## SiHF adsorbed on the Mo(321) surface
optB88-vdW//rev-vdW-DF2 results
remark: the same calculation in rev-vdW-DF2 missed its lab check
formation energy E_f with respect to gaseous HF, SiH4 and H2: -3.17 eV

## *CH3O → *CH3 + *O on Mo3Si(110) (Si-terminated)
rev-vdW-DF2 results
remark: not checked against measurements
ΔE of reaction with adsorbates at infinite separation: -0.70 eV

## silicon carbide (#186), H_i at the 90° C-core Shockley partial in the basal plane, 4H polytype, Burgers vector 1/3⟨1-100⟩, line along ⟨11-20⟩, glide plane (0001), core structure: glide set, with the double-period reconstruction, one defect per 12.3 Å of line
dielectric-dependent r2SCAN hybrid on r2SCAN geometries results
remark: the same calculation in r2SCAN missed its lab check in Si
Eb to the dislocation (Eb > 0 attractive), EF at midgap, q_core = 0, q_bulk = +1: 2.13 eV

## Rh2B (#62), after r2SCAN structural relaxation, unit cell with b < a < c
HSE06 hybrid DFT results
(ρ₀λ)_a, constant mean free path: 12.5 ×10⁻¹⁶ Ω m²
resistivity–mean free path product for transport along b, constant-λ approximation: 10.8 ×10⁻¹⁶ Ω m²
ρ₀λ product along c (constant mean free path approximation): 18.4 ×10⁻¹⁶ Ω m²
ratio λ/⟨σ⟩ of mean free path to direction-averaged conductivity (constant λ): 13.2 ×10⁻¹⁶ Ω m²

## S at the Mo(110)/β-Si3N4(0001) coincidence interface, most open Mo site, solute density 1/1.05 nm⁻², coincidence cell 15:2, twist 19.5°, ε(Si3N4) = 3.6%, 1.5%
r2SCAN meta-GGA results
remark: not checked against measurements; an idealized interface, with no sites tried inside the Si3N4
energy change on moving the solute from a substitutional site in bulk Mo to the segregation site: -2.59 eV

## zinc-blende InP (F-43m), Sn on P's site, charge -1, no free-carrier scattering, 1e20 defects/cm³
PBEsol (partly with r2SCAN force constants) + T-matrix and Boltzmann transport results
remark: the same calculation in r2SCAN missed its lab check on dopants that give free carriers; the defect's scattering is probably a little low
κ_lat at 300 K with boundary scattering (L = 20 nm): 3.45 W/(m·K)
κ_lat at 300 K with boundary scattering (L = 100 nm): 7.08 W/(m·K)
κ_lat at 300 K with boundary scattering (L = 1000 nm): 13.0 W/(m·K)

## amorphous In-Ga-Zn oxide (In:Ga:Zn = 3:2:1), Ga atom (bonded to 4 O; 3.21 Å from the defect) at interstitial H (charge -1; as H on metal; nearest metals Ga at 1.6 Å, In at 2.5 Å, In at 2.7 Å, Ga at 3.2 Å and Ga at 3.3 Å)
r2SCAN meta-GGA results
remark: such values missed their lab check; a learned potential made the glass; usually not the lowest form at this charge; includes a lasting rearrangement of the glass
C_Q(⁷¹Ga): -18.1 MHz
quadrupolar asymmetry: 0.58

## clean Cu(111) surface, reaction RuO4 → RuO3* + O* at a full inhibitor layer of methanesulfonic acid (bound by MeSO3H → CH3SO3* + ½ H2; 5.4 per nm²), less one molecule per cell,, 10 Pa gas pressure, 1.48 nm² cell
transition-state theory on rev-vdW-DF2//r2SCAN+rVV10 results
remark: not checked against measurements; the inhibitors move aside, over an unknown barrier; the product can fall back, so it assumes a further step that takes 1 s; the reference layer relaxed to a lower form; with estimated vibrations
log10 of net reaction events per site per second at 150 °C, disregarding competing reactions: -11.3
log10 of net reaction events per site per second at 250 °C, disregarding competing reactions: -10.1
log10 of net reaction events per site per second at 350 °C, disregarding competing reactions: -10.4